Computed values

r2SCAN+rVV10//rev-vdW-DF2 gives *CH3C(CH2)CHC(CH3)CH2O + *O → *CH3C(CH)CHC(CH3)CH2O + *OH on Ru(10-11) (remark: the same calculation in rev-vdW-DF2 missed its lab check) a reaction barrier referenced to the separately adsorbed reactants of 1.40 eV. rev-vdW-DF2 predicts that the reaction PhMe* + O* → cyclo[C(CH2)CHCHCHCHCH]* + OH* on Mo(110) (remark: this method missed its lab check) has a reaction barrier referenced to the separately adsorbed reactants of 1.17 eV.